Simulation summary

HSE06@PBE run on AlGaInAs3 (10-10) surface in P6_3mc, d_slab = 10.6 Å finished: theoretical electronic band gap = 1.5 eV
PBE run on Ti2Ni (111) surface in Fm-3m, d_slab = 16.7 Å finished: work function = 2.3 eV
PBE+D3 run on α-gallium sesquioxide (0001) surface in R-3c, d_slab = 9.1 Å finished: electron affinity χ = 4.2 eV [measured: Ga2O3 (β): electron affinity = 4 eV (bulk)]
LDA run on rock-salt HfC in Fm-3m, (001) surface, 7.0 Å film (remark: doubtful: it includes the strain energy of another functional's geometry) finished: surface energy per unit area = 2.2 J m-2 [measured: HfC (phase not stated): mean surface energy = 1.825 J/m² (1773 K, multiphase equilibrium)]